First-principles data

1. antipolar orthorhombic (Pbca) HfO2 co-doped with 6.25 cat.% Sr and 6.25 cat.% Mo, zero pressure, one Hf28Sr2Mo2O64 SQS: r2SCAN+rVV10 average effective coordination number of Sr 6.9, mean bond length around Sr 2.386 Å, average effective coordination number of Hf 6.7, mean bond length around Hf 2.132 Å, average effective coordination number of Mo 6.4, mean bond length around Mo 1.977 Å
2. protonolysis reaction ZrCl4 + (CH3)3CNH2 → Zr((CH3)3CNH)Cl3 + HCl in the gas phase: transition-state theory with Eckart tunneling on PW6B95-D3(BJ)//ωB97X-D3(BJ) (remark: the same calculation in ωB97M-V missed its lab check on rates) log₁₀ of the rate coefficient in cm³ molecule⁻¹ s⁻¹ at 100 °C in the high-pressure limit -21.5, log₁₀ of the rate coefficient in cm³ molecule⁻¹ s⁻¹ at 200 °C in the high-pressure limit -19.9, log₁₀ of the rate coefficient in cm³ molecule⁻¹ s⁻¹ at 300 °C in the high-pressure limit -18.9, log₁₀ of the rate coefficient in cm³ molecule⁻¹ s⁻¹ at 400 °C in the high-pressure limit -18.1
3. HfN (Fm-3m), V_Hf–I complex, I with 6 N and 12 Hf neighbors: RPBE on rescaled r2SCAN geometries (remark: not checked against measurements; the lowest interstitial has a host atom off its site, which may take a high barrier to reach; the small cell strains the interstitial, raising its energy) interstitial I–vacancy binding energy without zero-point correction (positive = attractive) 6.31 eV, vacancy trap binding energy for the iodine interstitial (attraction positive, r2SCAN ZPVE included) 6.33 eV
4. amorphous In-Ga-Zn-O (In:Ga:Zn = 1:1:4), Zn atom (bonded to 4 O at 1.95 to 2.05 Å) (the 3rd highest in coupling of 3 such), melt-quench model no. 5, without defects: LAK on r2SCAN geometries (remark: such values missed their lab check; a learned potential made the glass) ⁶⁷Zn quadrupole coupling C_Q (eQV_zz/h) -16.0 MHz
5. CoCl2* → CoCl* + Cl* on Al/Co-terminated CoAl(110) with 6.6 preadsorbed CH3 per nm², A = 0.91 nm²: harmonic transition-state theory on optB88-vdW//rev-vdW-DF2 (remark: the same calculation in rev-vdW-DF2 missed its lab check on clean surfaces' barriers) common logarithm of the rate constant of the back reaction in s⁻¹ per site, at 300 °C and unit coverages 7.2, log10(reaction probability per collision from the gas) at 300 °C, site blocking by the layer ignored 0.0
6. bare GaN(10-10), C atom (bonded to 2 O, and to N of the surface) of intact adsorbed CO2, coverage 1.01 per nm²: r2SCAN on r2SCAN+rVV10 geometries Bader charge on C in the ground state 2.04 e
7. AlIr (Pm-3m), vacancy-mediated vanadium diffusion, Al-site substitutional–vacancy pair, vacancy also on the Al site: RPBE on r2SCAN geometries (remark: not checked against measurements) binding energy of the solute–vacancy pair (positive values mean binding) -0.01 eV
8. a parallel bilayer of MgI2 in AbC AbC stacking, sites lettered from the bottom, anions in capitals: HSE06 on r2SCAN+rVV10 geometries (remark: not checked against measurements) VBM at Γ relative to the vacuum level above -7.035 eV, proportion of the valence-band-edge state localised in layer 1 from the bottom 50 %, proportion of the valence-band-edge state localised in layer 2 from the bottom 50 %, CB edge position (M point) vs. top vacuum level -2.490 eV, contribution of layer 1 from the bottom to the conduction band minimum 50 %, contribution of layer 2 from the bottom to the conduction band minimum 50 %
9. CaO(100) at zero adsorbate coverage, reaction CaCl2(py)2* + 2 H* (on O) → Ca vacancy holding 2 H + CaCl2(py)2(g) (py = pyridine) at a top Ca atom (originally bonded to 5 O), cell area 1.37 nm²: HSE06-D3(BJ)//r2SCAN+rVV10 (remark: not checked against measurements; a state may be metastable; crowded by its periodic images) etch product desorption energy 3.72 eV
10. amorphous ternary oxide containing indium and zinc in a mole ratio of 1 to 1, O atom (bonded to 2 In and 2 Zn; 3.93 Å from the defect) at an O vacancy with one H 2.0 Å away (charge -1; as H on metal; the missing O was bonded to 3 In and 1 Zn; the metals nearest to the vacant site are Zn at 1.5 Å, In at 2.0 Å, In at 2.3 Å, In at 2.8 Å and In at 3.0 Å): r²SCAN (remark: not checked against measurements; a learned potential made the glass; it may ionize in a larger cell; metals trap two of the electrons, and in HSE06 such forms are almost never as stable as charge +1; without the cell's charged background, about 0.2 eV higher per unit of positive charge; with the core hole its sign may differ) initial-state chemical shift of the O 1s binding energy from its mean in the defect-free film -0.32 eV, initial-state chemical shift of the O 1s XPS binding energy from the same atom's defect-free value -0.03 eV
11. zinc blende AlP (F-43m), Ta_{Al} center, N_defect = 1e20 cm^-3, charge state +2, free-carrier scattering omitted: PBEsol (partly with r2SCAN force constants) + T-matrix and Boltzmann transport (remark: the same calculation in r2SCAN missed its lab check on dopants that give free carriers; from a small supercell, whose images affect the defect strongly) mean phonon-defect scattering rate at 1 THz (mass perturbation only) 2.1 ns⁻¹, mean phonon-defect scattering rate at 1.5 THz (mass perturbation only) 29 ns⁻¹, mean phonon-defect scattering rate at 2 THz (mass perturbation only) 430 ns⁻¹, mean phonon-defect scattering rate at 3 THz (mass perturbation only) 70 ns⁻¹, mean phonon-defect scattering rate at 4 THz (mass perturbation only) 48 ns⁻¹, mean phonon-defect scattering rate at 6 THz (mass perturbation only) 46 ns⁻¹
12. cubic Y2O3 (Ia-3), Hf on Y's site next to interstitial O, in its lowest form at each charge: r²SCAN (remark: one charge would lose its carrier to a band; not checked against measurements) ε(-1/-2) − E_v 4.78 eV, linear pressure coefficient of ε(-1/-2) − E_VBM 23 meV/GPa, d(E_C − E_T)/dp, -1/-2 level 4 meV/GPa
13. theta-Al2O3, Co_{i} center, most stable configuration on the diffusion path: PBEsol (remark: a rival form or path lies close; the supercell may bias an open shell's anisotropy; not checked against measurements) lowest eigenvalue of the elastic dipole tensor in charge state 0 (positive for lattice expansion) 6.2 eV, intermediate principal elastic dipole component, charge 0 (sign convention: positive = expansive) 17.0 eV, maximum eigenvalue of the elastic dipole tensor P_ij for q = 0 (positive = expansive) 19.3 eV
14. bilayer of GaSe-type GaInS2 (S-Ga-In-S from the bottom) on GaSe-type GaInS2 (S-In-Ga-S from the bottom) in AbbA BaaB stacking, site order: bottom to top, uppercase = anion: r2SCAN+rVV10 (remark: not checked against measurements) VBM relative to the vacuum level above (at 0.14 of the way from Γ to K) -6.555 eV, proportion of the valence-band-edge state localised in layer 1 from the bottom 50 %, proportion of the valence-band-edge state localised in layer 2 from the bottom 50 %, Γ-point CB edge position vs. top vacuum level -4.516 eV, contribution of layer 1 from the bottom to the conduction band minimum 50 %, contribution of layer 2 from the bottom to the conduction band minimum 50 %
15. single indium adatom at an A-type step, with its square microfacet, on Al(111): PBEsol (remark: the same calculation in r2SCAN+rVV10 missed its lab check on barriers) energy barrier for adatom hops across the upper terrace 0.019 eV, step-edge diffusion barrier (hopping along the step's foot) 0.201 eV, activation energy for hopping down over the step edge, starting at the upper edge 0.237 eV, ES barrier for descent by hopping, E_saddle(step) − E_saddle(terrace) 0.207 eV, step-down diffusion barrier via atomic exchange, relative to the upper-edge site 0.173 eV, excess energy of the exchange-descent transition state over the terrace-diffusion transition state 0.143 eV
16. HF2⁻-induced splitting of the Zr–O bond in a water-solvated zirconium silicate cluster (Zr(OSiH3)2(OH)-OSiH3), explicit solvation by 3 extra H2O, etchant conc. 1 M, alternate mechanism to the lowest found, via initial addition of the new ligand to the metal: r2SCAN-D4/SMD//B3LYP-D4 (remark: this method missed its lab check; the metal has fewer neighbors than in many solids, so may react far more easily than its film; the metal may hold too few waters; ωB97M-V's barriers on metals are below measured ones; forms with a further bridge, which can be much lower, were left out) activation free energy at 25 °C (largest rise from the reactants or any earlier minimum) 73.9 kJ/mol
17. product complex of the gas-phase protolysis Ru(Me-amd)2(CO)2 + HCl → Ru(Me-amd)Cl(CO)2 + HMe-amd, singlet; HMe-amd: N,N'-dimethylacetamidine, Me-amd: N,N'-dimethylacetamidinate: PW6B95-D3(BJ)//ωB97X-D3(BJ) (remark: not checked against measurements) enthalpy change from the free reactants at 298 K -122.0 kJ/mol
18. one Sc atom filling a monovacancy 4.6 Å beneath the W(100) surface: r2SCAN+rVV10 on rescaled rev-vdW-DF2 geometries (remark: the same calculation in rev-vdW-DF2 missed its lab check on pure metals) formation energy of substitutional Sc on the W site (referenced to the elemental solids) 0.82 eV
19. 3C-CSi (F-43m), Au_{Si} center, μ_tot(q = -1) = 2 μB, μ_tot(q = -2) = 1 μB: HSE06 (remark: the spin is unsure; such barriers missed their lab check, and real ones can be far lower) height of the crossing point above the initial-state minimum in the configuration coordinate diagram, electron capture at q = -1 0.03 eV, E_b (Marcus), electron capture, q = -1 0.03 eV
20. Ni2Si (Pnma), interstitial Ni, Ni-Ni dumbbell on Ni's site, oriented about ⟨001⟩: PBEsol + dilute-defect thermodynamics with r2SCAN vibrations (remark: not checked against measurements) log10 c_eq (per lattice site) at 400 °C, stoichiometric composition -22.3, base-10 logarithm of the equilibrium number of defects per lattice site at 400 °C in off-stoichiometric material with 0.2 at.% excess nickel -20.8, base-10 logarithm of the equilibrium number of defects per lattice site at 400 °C in off-stoichiometric material with 0.2 at.% excess silicon -26.7
21. Si(111), with one H on each top Si atom, C atom (in C3H7O; bonded to H, O and 2 C) of reacted acetone (turned into C3H7O (with H from the slab, on Si)), coverage 0.87 per nm²: r2SCAN ΔSCF on r2SCAN+rVV10 geometries (remark: not checked against measurements; other products may be lower) core-level C 1s binding-energy shift (relative to C bonded to O and 2 C in gaseous acetone) -2.73 eV, initial-state part of the C 1s shift (relative to C bonded to O and 2 C in gaseous acetone) -0.58 eV, final-state (screening) part of the C 1s shift (relative to C bonded to O and 2 C in gaseous acetone) -2.15 eV
22. a parallel bilayer of CdI2-type ZnBr2 on SnSe2 sliding from AbC AbC to AbC BcA stacking, sites lettered from the bottom, anions in capitals, strained to a common lattice: LDA (remark: not checked against measurements) τ_max for interlayer sliding out of AbC AbC stacking 314 MPa
23. amorphous In-Ga-Zn-O (In:Ga:Zn = 1:2:1), O atom (bonded to 1 In, 2 Ga and 1 Zn; to 1 In, 1 Ga and 1 Zn without the defect; 2.60 Å from the defect) at interstitial H (charge -1; as H on metal; nearest metals Ga at 1.6 Å, Ga at 1.8 Å, Ga at 2.8 Å, In at 3.0 Å and Ga at 3.2 Å): r²SCAN (remark: such values missed their lab check; a learned potential made the glass; usually not the lowest form at this charge) ¹⁷O quadrupole coupling constant (C_Q) 1.10 MHz, quadrupole asymmetry parameter η 0.37
24. short-circuited NbN(111)/wz-Al0.86B0.14N(0001)/NbN(111) heterostructure with each electrode terminated by its N plane, 8 cation monolayers, zigzag-chain minority-cation order, rs-NbN epitaxially strained to the film, single-domain state: r2SCAN+rVV10 (remark: not checked against measurements; an electrode reconstructed; an interface reacted) zero-field surface-normal polarization of the local structure at mid-thickness (layered hexagonal P6₃/mmc phase taken as P = 0) 135.9 μC/cm2, dielectric displacement at the film centre 133.6 μC/cm2, ε_zz at the film center (relative to bulk at the same in-plane lattice) 0.1 %